First-principles data

Crystal & Space group & Functional & Computed bandgap [eV] \\
\hline
Y2Ra3O5Cl2 & I4/mmm & r2SCAN & 4.46 \\